{"compound": "bare W(110)", "system": "full inhibitor layer of ethanol (bound by EtOH → C2H5O* + ½ H2), 1.48 nm² cell, 6.7 molecules per nm²", "method": "r²SCAN+rVV10", "work function [eV]": 2.80}
{"compound": "Al", "space_group": "No. 225", "system": "freestanding NW (wire axis ∥ [100], D = 1.03 nm), periodic cell containing 21 atoms", "method": "r2SCAN", "remark": "this method missed its lab check on elements' work functions", "work function [eV]": 4.18}
{"compound": "Al(CH3) adsorbed on Mo(321)", "system": "in-plane cell area 1.11 nm²", "method": "rev-vdW-DF2", "electron work function at a surface coverage of 5.4 nm⁻² [eV]": 4.31, "q_Bader per adsorbate (average, 5.4 nm⁻²) [e]": 0.31, "electron work function at a surface coverage of 8.1 nm⁻² [eV]": 4.22, "q_Bader per adsorbate (average, 8.1 nm⁻²) [e]": 0.28, "electron work function at a surface coverage of 9.0 nm⁻² [eV]": 4.22, "q_Bader per adsorbate (average, 9.0 nm⁻²) [e]": 0.30}
{"compound": "pseudomorphic Ni/Pt(111)", "system": "θ = 2 ML", "method": "r²SCAN+rVV10", "remark": "the slab's magnetism may be an artefact", "work function [eV]": 4.20, "closest film–substrate contact to Pt, first film layer [Å]": 2.58, "atoms-in-molecules (AIM) charge per atom of the first layer [e]": 0.31, "top-layer spin magnetic moment per atom (Hirshfeld, absolute value) [μB]": 0.86, "first moment of the top layer's d-projected DOS relative to EF [eV]": -1.52}
{"compound": "single Ru adatom on free-standing pristine graphene under 6% biaxial tensile strain", "system": "relaxed adsorbed position, 72 atoms per periodic cell of the sheet", "method": "r²SCAN+rVV10", "work function of the atom-bearing side [eV]": 4.30}
{"compound": "Al2Cu", "space_group": "No. 140", "system": "freestanding NW (wire axis ∥ [001], D = 0.96 nm), 24 atoms per unit cell, composition Al16Cu8", "method": "PBEsol on rescaled r²SCAN geometries", "remark": "this method missed its lab check on elements' work functions; partly reconstructed from the ideal cut", "work function [eV]": 4.35}
{"compound": "atomic phosphorus adsorbed as a layer on Co/Si-terminated CoSi2(110)", "system": "in-plane cell area 1.21 nm²", "method": "rev-vdW-DF2", "electron work function at a surface coverage of 0.8 nm⁻² [eV]": 5.07, "q_Bader per adsorbate (average, 0.8 nm⁻²) [e]": -0.78, "electron work function at a surface coverage of 2.5 nm⁻² [eV]": 5.05, "q_Bader per adsorbate (average, 2.5 nm⁻²) [e]": -0.74, "electron work function at a surface coverage of 4.9 nm⁻² [eV]": 5.26, "q_Bader per adsorbate (average, 4.9 nm⁻²) [e]": -0.45}
{"compound": "an adlayer of CH3O on Al/Co-terminated CoAl(110)", "system": "0.91 nm² cell", "method": "rev-vdW-DF2", "remark": "the surface itself rearranges", "electron work function at a surface coverage of 9.9 nm⁻² [eV]": 2.65, "q_Bader per adsorbate (average, 9.9 nm⁻²) [e]": -0.86, "electron work function at a surface coverage of 11.0 nm⁻² [eV]": 2.74, "q_Bader per adsorbate (average, 11.0 nm⁻²) [e]": -0.84}
{"compound": "an adlayer of Cp on Ru/Si-terminated CsCl-type RuSi(110)", "system": "1.7 nm² cell", "method": "rev-vdW-DF2", "electron work function at a surface coverage of 0.6 nm⁻² [eV]": 4.63, "q_Bader per adsorbate (average, 0.6 nm⁻²) [e]": -0.67, "electron work function at a surface coverage of 1.2 nm⁻² [eV]": 4.28, "q_Bader per adsorbate (average, 1.2 nm⁻²) [e]": -0.73, "electron work function at a surface coverage of 1.8 nm⁻² [eV]": 4.09, "q_Bader per adsorbate (average, 1.8 nm⁻²) [e]": -0.60}
{"compound": "atomic B adlayer on Pt(111)", "system": "in-plane cell area 1.29 nm²", "method": "rev-vdW-DF2", "remark": "the surface itself rearranges; lies above a mixture of thinner and denser layers in rev-vdW-DF2", "electron work function at a surface coverage of 4.7 nm⁻² [eV]": 5.82, "q_Bader per adsorbate (average, 4.7 nm⁻²) [e]": 0.57}
{"compound": "pseudomorphic Ir/Al(111)", "system": "1 monolayer", "method": "r²SCAN+rVV10", "work function [eV]": 4.99, "closest film–substrate contact to Al, first film layer [Å]": 2.47, "top-layer spin magnetic moment per atom (Hirshfeld, absolute value) [μB]": 0.00, "first moment of the top layer's d-projected DOS relative to EF [eV]": -2.01}
{"compound": "an adlayer of N(CH3)2 on Ni/Si-terminated NiSi(111)", "system": "1.16 nm² cell", "method": "rev-vdW-DF2", "electron work function at a surface coverage of 0.9 nm⁻² [eV]": 4.46, "q_Bader per adsorbate (average, 0.9 nm⁻²) [e]": -0.72, "electron work function at a surface coverage of 1.7 nm⁻² [eV]": 4.13, "q_Bader per adsorbate (average, 1.7 nm⁻²) [e]": -0.73, "electron work function at a surface coverage of 2.6 nm⁻² [eV]": 3.89, "q_Bader per adsorbate (average, 2.6 nm⁻²) [e]": -0.75}